Simulation summary

1. ScWN3 in Ama2: PBEsol static dielectric constant 28.7
2. ordered Mg$_{0.4}$Cd$_{0.6}$S$_{0.8}$Se$_{0.2}$ in Imm2, orthorhombic, under biaxial strain of +1.5% in the (001) plane: PBEsol static dielectric constant 8.6
3. SrRaBr$_4$ in R$\bar{3}$m, rhombohedral, under biaxial strain of +1% in the (0001) plane: PBEsol static dielectric constant 8.8
4. Sc$_2$BiLaO$_6$ in R3, rhombohedral: r2SCAN+D3(BJ)-ATM static dielectric constant 43.4
5. CsRbCa2P2 in P4mm: PBEsol static dielectric constant 13.0
6. BiBa$_4$Sb$_3$O$_{10}$ in P1, triclinic: r2SCAN static dielectric constant 21.9
7. TlNaFr$_2$F$_6$ in Fm$\bar{3}$m, cubic: PBEsol static dielectric constant 8.5
8. zinc-blende beryllium sulfide in F$\bar{4}$3m, cubic: r2SCAN static dielectric constant 7.1
9. ordered Cd$_{0.4}$Zn$_{0.6}$S$_{0.4}$Se$_{0.6}$ in R3m, rhombohedral: r2SCAN+D4 (remark: doubtful) static dielectric constant 9.5
10. GaCd$_2$LiTe$_4$ in I$\bar{4}$2m, tetragonal, at 3 GPa: r2SCAN static dielectric constant 9.5
11. rock-salt quicklime in Fm$\bar{3}$m, cubic, +1.6% biaxial strain in (111), no Poisson relaxation: N12 static dielectric constant 18.4; vs experimental value: unstrained CaO (Fm-3m): static permittivity 11.8 (283 K, at 2 MHz)
12. RbCdInBr6 in P312: r2SCAN+D3(BJ)-ATM static dielectric constant 6.7